Calculated properties

When Lu replacing Hf adjacent to Nb replacing Hf in monoclinic HfO₂ (charge 0, atom: Lu with 7 O at 2.13 to 2.31 Å, part of the defect) is calculated with PBEsol ΔSCF on r²SCAN geometries (remark: such values missed their lab check, which had only other elements), the ΔEB(Lu 4d) relative to Lu_Hf (q = -1) is 0.31 eV.